DFT results

| compound | space group | system | functional | remark | result |
|---|---|---|---|---|---|
| Co5Pd3 | R3m | Cu_{Co} (site 3 of 5), 5% Cu | r2SCAN meta-GGA | - | density of states within about 0.4 eV of the Fermi level 0.915 states/eV per atom; spin polarisation near the Fermi level -66.70 %; net spin moment of the cell 40.34 μB; largest spin moment on one atom 2.107 μB |
| Li2ReBr6 | P-31m | free-standing 2D crystal, 2 layers | vdW-DF2 | not the ground state | largest spin moment on one atom 2.395 μB |
| Ag2SiTe3 | Cc | - | r2SCAN meta-GGA | - | volume 30.4 Å³/atom |
| Fe4Co3 | R-3m | (0001) surface, 11.3 Å film | r2SCAN meta-GGA | - | density of states within about 0.2 eV of the Fermi level 0.407 states/eV per atom; spin polarisation near the Fermi level -45.17 %; largest spin moment on one atom 3.265 μB |
| Ba5CaMg4 | P4/mmm | In substituting for Mg (site 2 of 2), 1 in 16 | r2SCAN meta-GGA | - | substitution energy -1.09 eV |
| Pt7Ge | Fm-3m | neutral Ge vacancy, 32-atom cell | r2SCAN+rVV10 | - | density of states within about 0.4 eV of the Fermi level 0.970 states/eV per atom |
| (1 0 0) CaGe3 surface | I4/mmm | 7.6 Å film | DFT (PBEsol) | - | surface energy 0.59 J/m2 |
| ordered Mg0.5Hg0.5I | - | (11-20) slab, about 8 Å thick (on the ordered crystal's own axes), with Cl for the outermost I | HISS | - | electron affinity 2.87 eV |
| Nb2Si | I4/mcm | (101) surface, 5.9 Å film | HSE06 hybrid DFT | doubtful: it includes the strain energy of another functional's geometry | surface energy 2.60 J/m2 |
| BaHBr2 | P2/m | V_{Br}× (14-fold site), 32-atom cell | DFT (PBEsol) | - | net spin moment of the cell 1 μB; largest spin moment on one atom 0.042 μB |
| Ti2CuAl | Pmmm | - | r2SCAN meta-GGA | - | density of states within about 0.4 eV of the Fermi level 0.838 states/eV per atom |
| (10-10) Zr2NbCN2 surface | P-3m1 | 11.1 Å film | r2SCAN meta-GGA | - | density of states within about 0.2 eV of the Fermi level 0.371 states/eV per atom |